First-principles data

formula  functional  remark  result
orthorhombic SnS(100) on a monoclinic As₂Se₃(010) substrate  r²SCAN+rVV10 with HSE06 band edges  -  VBO (SnS relative to As₂Se₃) 0.89 eV
tetragonal CdSiAs₂(101) on a tetragonal CdGeAs₂(101) substrate, fit 2  r²SCAN+rVV10 with HSE06 band edges  not checked against measurements  VBO (CdSiAs₂ relative to CdGeAs₂) -0.28 eV; CBO (CdSiAs₂ relative to CdGeAs₂) 0.72 eV